[HSE06 ΔSCF on r2SCAN+rVV10 geometries] clean bixbyite In₂O₃(111) surface, surface In atom (bonded to 5 O, and to Cl of the adsorbate; 1.0 Å below the adsorbate-free surface's top heavy atom; one of 2 alike) beside reacted SiMe3Cl (split into C3H9Si (on O) and Cl (on In)), surface coverage 0.56 nm⁻² (remark: its lab check passed, but had no case like this; its calibration, in a metal, may not carry over; other products may be lower): core-level In 3d5/2 binding energy (from the vacuum level of the adsorbate-free surface, calibrated to one measured line) = 449.58 eV
[HSE06 ΔSCF on r2SCAN+rVV10 geometries] bare amorphous InGaZnO4, In atom (in C6H15InN; bonded to 2 C and N, and to O of the surface) of reacted (3-dimethylaminopropyl)dimethylindium (split into C6H15InN (on O) and CH3 (on In)), coverage 0.86 per nm² (remark: its lab check passed, but had no case like this; one small patch, and a learned potential made the glass; its calibration, in a metal, may not carry over; other products may be lower): core-level In 3d5/2 binding energy (from the vacuum level of the adsorbate-free surface, calibrated to one measured line) = 450.44 eV